DFT results

amorphous MoO3 with 4.1 OH per nm² (a model of molybdenum's native oxide) versus amorphous SiO2 with 4.1 OH per nm², initial uptake of HfCl4 after the inhibitor butanethiol (100 Pa; a layer with a one-molecule gap in each cell wherever it stays), precursor at 10 Pa by transition-state theory on rev-vdW-DF2//r2SCAN+rVV10 (no better than guessing on published processes) (remark: this method missed its lab check on sticking probabilities; first steps on ideal surfaces, not a film's selectivity; one patch of a glass that a learned potential made; the slab has a lower form; this approach missed its lab check on selectivity) => decimal log of the ratio of uptake rates on oxidized Mo and on SiO2 at 150 °C -0.1, decimal log of the ratio of uptake rates on oxidized Mo and on SiO2 at 250 °C 0.0, decimal log of the ratio of uptake rates on oxidized Mo and on SiO2 at 350 °C 0.2